Calculated properties

crystal; space group; case; method; unrelaxed cleavage energy at full separation [J m-2]
Ir; Fm3̄m; cleavage fracture on a (111) plane decorated with Mg_Ir substitutional defects, 3.91 Mg per nm² or 1 per 4 primitive cells of the plane, neutral cell, cut between atomic planes 2.22 Å apart; DFT (r2SCAN); 5.114